Calculated properties

Calculations on rock-salt MgO co-substituted with 1 Li at Mg sites and 1 F at O sites in 16 formula units (lowest-energy configuration found, zero stress, space group I4mm, pseudocubic axes with a ≤ b ≤ c) with PBEsol (remark: not checked against measurements; includes local shifts around the defects) yield a mean Mg polar displacement along the a axis of 0.007 angstrom, a mean Mg polar displacement ⟨u$_{b}$⟩ of 0.000 angstrom, a mean Mg polar displacement ⟨u$_{c}$⟩ of 0.000 angstrom and a P$_{ion}$ (formal charges) of 0.6 μC/cm2. With r²SCAN+rVV10, we obtain for rock-salt MgO co-substituted with 1 Al at Mg sites and 1 N at O sites in 16 formula units (lowest-energy configuration found, zero stress, space group I4mm, pseudocubic axes with a ≤ b ≤ c) (remark: not checked against measurements; includes local shifts around the defects) a mean Mg polar displacement along the a axis of 0.008 angstrom, a mean Mg polar displacement ⟨u$_{b}$⟩ of 0.000 angstrom, a mean Mg polar displacement ⟨u$_{c}$⟩ of 0.000 angstrom and a P$_{ion}$ (formal charges) of 0.6 μC/cm2.